First-principles data

Nb2AlC (space group P63/mmc) (on the lattice of Zr2AlC) was studied in GGA-PBEsol, where its B0 equals 71 GPa. In experiments on unstrained Nb2AlC (P63/mmc), the bulk modulus is 165 GPa (sound velocities). Within r²SCAN, In4CuSb4S (space group R3m, no. 160) is found to have a formation energy per atom of -0.1 eV/atom. Within EAM (force field), the Pt-Ag compound Pt7Ag4 (space group C2/m, no. 12) is found to have a B0 of 201 GPa. Within sX-LDA, cuprous oxide (space group Fm-3m, no. 225) is found to have a theoretical energy gap of 0.0 eV. Experimentally, Cu2O (phase not stated) has a band gap of 2.17 eV (2 K, direct, dipole-forbidden; yellow exciton series limit, exciton absorption spectrum). ScAl6GaAs8 (scandium aluminum gallium arsenide) (space group P3m1, no. 156) was studied in HSE, where its theoretical lowest direct bandgap equals 1.992 eV and its hole conductivity effective mass (directional harmonic mean) equals 0.323 m_0. Within GGA-PBEsol, the V-Cr-Pt compound VCrPt6 (space group P4/mmm, no. 123) ((001) in-plane biaxial strain of -1.5%) is found to have a density of states within about 0.2 eV of the Fermi energy of 0.930 states/eV per atom, a DOS spin polarization near EF of 55.31 %, a max. atomic spin moment ms of 2.946 Bohr magnetons, an energy relative to the unstrained structure of 8.313 meV/atom and a mean in-plane stress σ∥ (positive = tensile) of -6.416 GPa. Within rSCAN, MgC2 (space group P42/mnm) is found to have a conduction-band effective mass of 0.43 m_0. Ga8As7Sb (space group I-42m, no. 121) was studied in SOGGA, where its mean atomic volume equals 23 A^3/atom. Within GGA-PBEsol, MgAlGaHfO6 (space group R3) is found to have a mean atomic volume of 10 A^3/atom. Within MVS, the Lu-Pd-Al compound LuPd5Al2 (space group I4/mmm, no. 139) is found to have a density of states within about 0.2 eV of the Fermi energy of 0.257 states/eV per atom. Be4Cd2Se3Te3 (space group P3m1, no. 156) was studied in evGW@r2SCAN, where its theoretical lowest direct bandgap equals 1.836 eV. the Mn-Fe-Pd compound Mn2Fe5Pd (space group P4mm, no. 99) was studied in r²SCAN, where its density of states within about 0.2 eV of the Fermi energy equals 0.691 states/eV per atom, its DOS spin polarization near EF equals -51.57 % and its max. atomic spin moment ms equals 3.561 Bohr magnetons. Within r²SCAN, In2O3 (space group Cmc21) (+3% biaxial strain in the (001) plane) (remark: doubtful) is found to have a hole conductivity effective mass (directional harmonic mean) of 2.686 m_0. Within GGA-PBEsol, Mg5SSeTe3 (space group R3m, no. 160) (uniaxial strain ∥ [1-100]: -1.2%) is found to have a hole conductivity effective mass (directional harmonic mean) of 0.492 m_0, an energy relative to the unstrained structure of 0.516 meV/atom and a longitudinal stress in uniaxial tension (+) or compression (−) of -0.449 GPa. Within GGA-PBEsol, Mg2Pb4Se5Te (space group P-3m1, no. 164) ((11-20)-plane biaxial strain: +2.4%, cell clamped out of plane) is found to have a theoretical energy gap of 0.3 eV. Mg2ZnCdO4 (magnesium zinc cadmium oxide) (space group P-1, no. 2) was studied in SCAN, where its theoretical energy gap equals 2.1 eV.